Simulation summary

Formula; Symmetry; System; Theory; Remark; Result
CaAuIn; Pnma; (100) surface, 3.6 Å film; DFT-HSE06; doubtful; D(E) averaged from about 0.2 eV below to about 0.2 eV above E_F 0.426 states/eV per atom
Co4InO8; F-43m; (001) surface, 12.2 Å film; DFT-PBEsol; -; "D(E) averaged from about 0.2 eV below to about 0.2 eV above E_F 0.689 states/eV per atom; spin polarization P close to the Fermi level -62.51 %; largest local spin magnetic moment μ_spin 0.378 μ_B"
CaY2Zn2; -; (100)-oriented film, thickness ≈ 12 Å, indices referred to the ordered cell, Sc substituted for the outermost Y; vdW-DF-C09; -; D(E) averaged from about 0.2 eV below to about 0.2 eV above E_F 1.153 states/eV per atom
Sr2Pd2Zn3; No. 12; -; DFT (LDA); -; D(E) averaged from about 0.2 eV below to about 0.2 eV above E_F 0.427 states/eV per atom
Hf2Zr3N4; No. 164; (10-11) face, 10.9-Å-thick slab; TM; -; D(E) averaged from about 0.2 eV below to about 0.2 eV above E_F 0.442 states/eV per atom
Zr2RuZn; No. 123; -; DFT-HSE06; -; D(E) averaged from about 0.2 eV below to about 0.2 eV above E_F 0.240 states/eV per atom
WCr3; No. 225; (110) face, 10.3-Å-thick slab; WC+SOC; -; D(E) averaged from about 0.2 eV below to about 0.2 eV above E_F 0.933 states/eV per atom
LaRhSb2; No. 129; (101) face, 12.0-Å-thick slab; DFT-HSE06; -; D(E) averaged from about 0.2 eV below to about 0.2 eV above E_F 0.391 states/eV per atom